Compound  Symmetry  Method  V/N [Å³ per atom]
Heusler AlMnPd$_{2}$  #225  r2SCAN  14.5
hexagonal SnBa$_{3}$N  #194  r2SCAN  34.7
triclinic MnBi$_{15}$Y$_{16}$O$_{48}$  #1  r2SCAN  15.6
monoclinic barium metasilicate  #15  r2SCAN  17.1